formula  case  functional  remark  Zr 3d5/2 BE (vs. E_vac of the adsorbate-free surface, one-point calibration to experiment) [eV]
hydroxylated m-ZrO2(-111) at a bridging OH coverage of 4.5 nm⁻²  surface Zr atom (bonded to 8 O; 1.9 Å below the adsorbate-free surface's top heavy atom) beside intact adsorbed Si(OEt)4, areal coverage of 0.75 per square nanometer  PBEsol ΔSCF on r²SCAN+rVV10 geometries  its lab check passed, but had no case like this; its calibration, in a metal, may not carry over; a bond of the surface opens; less sure for a transition metal in a compound  185.97